{"formula": "amorphous In-Ga-Zn-O (In:Ga:Zn = 2:1:1)", "case": "O atom (bonded to 1 In and 2 Ga; 2.66 Å from the defect) at an O vacancy holding two H (charge 0; as two H on metals; the missing O was bonded to 3 In; nearest metals In at 1.9 Å, In at 2.1 Å, In at 2.3 Å, In at 3.1 Å and Ga at 3.4 Å)", "xc": "LAK on r2SCAN geometries", "remark": "such values missed their lab check; a learned potential made the glass", "C_Q (e²qQ/h) of ¹⁷O [MHz]": 3.68}
{"formula": "an adatom of Pt on free-standing monolayer 1T-HfSe2", "xc": "r2SCAN+rVV10", "remark": "depends on the cell's size; the carrier is lower when delocalised; such values missed their lab check", "ε(+/2+) − E_v [eV]": -0.33, "E_c − ε(+/2+) [eV]": 1.29, "charge-state transition energy E(+2/+1) on the absolute vacuum scale [eV]": -6.23, "ε(0/+) − E_v [eV]": -0.47, "E_c − ε(0/+) [eV]": 1.42, "charge-state transition energy E(+1/0) on the absolute vacuum scale [eV]": -6.37}
{"formula": "B2H6 adsorbed on bare Cu2O(111)", "case": "coverage 0.81 per nm², intact", "xc": "r2SCAN+rVV10", "remark": "at best metastable, as a reacted form is lower in r2SCAN+rVV10", "total Bader charge summed over the adsorbate atoms, net of nuclear charge [e]": 0.05, "E_vac(after adsorption) − E_vac(before adsorption) [eV]": -0.37}
{"formula": "a-As2Se3", "case": "one H2O molecule, at the bottleneck of one simulation cell, centered 2.07 Å from the nearest atom of the unperturbed glass, shortest guest–host contact H···Se 2.15 Å", "xc": "rev-vdW-DF2 on r2SCAN+rVV10 geometries", "remark": "not checked against measurements; a learned potential made the glass; one of the path's saddles is unconfirmed, so the barrier may be too low; a lower path may be missing", "permeation activation energy E_P (maximum along the most favorable pathway through the glass, measured from the free gas) [eV]": 0.41, "diffusion activation energy E_D (maximum along the most favourable pathway through the glass, measured from the most stable site) [eV]": 0.88}
{"formula": "amorphous In-Ga-Zn-O (In:Ga:Zn = 4:2:3)", "case": "O atom (bonded to 3 In; 3.41 Å from the defect) at an O vacancy (charge 0; the missing O was bonded to 2 In and 2 Zn; nearest metals Zn at 1.8 Å, In at 1.9 Å, Zn at 2.1 Å, In at 2.4 Å and Ga at 3.4 Å)", "xc": "HSE06 on r2SCAN geometries", "remark": "such values missed their lab check; a learned potential made the glass", "C_Q (e²qQ/h) of ¹⁷O [MHz]": 5.58}
{"formula": "activated complex for fluorine diffusion into the (111) face of palladium", "case": "most weakly bound F adatom at a coverage of 10.1 atoms/nm² (6 per cell), the rest remaining adsorbed, between its most stable surface site and its most stable subsurface site within 2.15 Å of the surface", "xc": "rev-vdW-DF2", "remark": "rough, as the saddle is mainly a motion of other atoms; the saddle leads to a state with a displaced host atom", "F local-mode frequency, lower of two normal to the migration path, host frozen [cm⁻¹]": 160, "F vibrational frequency (higher of two transverse modes, frozen lattice) [cm⁻¹]": 255}
{"formula": "vacuum-separated Hf0.5Zr0.5O2 (100) slab containing 8 cation planes and constructed from the tetragonal structure (space group P42/nmc)", "case": "orientation given for a 3.6 Å × 3.6 Å × 5.2 Å cell, alternating hafnium and zirconium planes, 1×2 lateral cell, bare surfaces", "xc": "r2SCAN+rVV10", "remark": "not checked against measurements; it may have no barrier to the lower form; only metastable", "⟨d_M–O⟩ for μ_2-O at the higher-E_vac surface [Å]": 2.07, "mean atoms-in-molecules (AIM) charge per O atom bonded to 2 cations at the face whose vacuum level lies higher [e]": -1.26, "⟨d_M–O⟩ for μ_3-O at the higher-E_vac surface [Å]": 2.16, "mean atoms-in-molecules (AIM) charge per O atom bonded to 3 cations at the face whose vacuum level lies higher [e]": -1.31}
{"formula": "parallel-stacked CdCl2 on top of HfSe2, halfway from AbC AbC to AbC BcA stacking", "case": "stacking listed bottom to top, anions in uppercase, layers strained to a common in-plane lattice constant", "xc": "r2SCAN+rVV10", "remark": "not checked against measurements", "total energy relative to the AbC AbC-stacked bilayer [meV per unit cell]": 16.03, "spacing of the atomic planes bounding the van der Waals gap [Å]": 3.224, "potential step (top vacuum minus bottom vacuum) [mV]": 49.2}